Simulation summary

formula; symmetry; theory; result
orthorhombic Au₂Ca₇Pd₂; Imm2; r2SCAN meta-GGA; (ρλ)_max (worst transport axis) 28.5 ×10⁻¹⁶ Ω m²
orthorhombic Ba₂Mg₅Sn₃; Ibam; r2SCAN meta-GGA; (ρλ)_max (worst transport axis) 80.8 ×10⁻¹⁶ Ω m²
tetragonal Ni₁₂Sn₃Ti; P4/mmm; r2SCAN meta-GGA; (ρλ)_max (worst transport axis) 35.6 ×10⁻¹⁶ Ω m²
tetragonal CoFe; P4mm; r2SCAN meta-GGA; "(ρλ)_max (worst transport axis) 12.2 ×10⁻¹⁶ Ω m²; current spin polarisation P 87 %"
Pd4Pt3Ag; C2/m; r2SCAN meta-GGA; "(ρλ)_max (worst transport axis) 11.9 ×10⁻¹⁶ Ω m²; current spin polarisation P 25 %"
tetragonal GaInSn; I4mm; r2SCAN meta-GGA; (ρλ)_max (worst transport axis) 11.8 ×10⁻¹⁶ Ω m²
orthorhombic GaMnPtRh; Pmmm; r2SCAN meta-GGA; (ρλ)_max (worst transport axis) 29.6 ×10⁻¹⁶ Ω m²
CrHf3S6; R-3; r2SCAN meta-GGA; (ρλ)_max (worst transport axis) 506 ×10⁻¹⁶ Ω m²